First-principles data

N on Si's site near the interface of nitrided SiO2 on Si(001), 4.2 Å from interface 1 on the Si side by HISS (remark: one site in one model; the same calculation in HSE06 missed its lab check) → (+1/0) charge transition level above the Si VBM 0.05 eV, (0/-1) charge transition level above the Si VBM 1.26 eV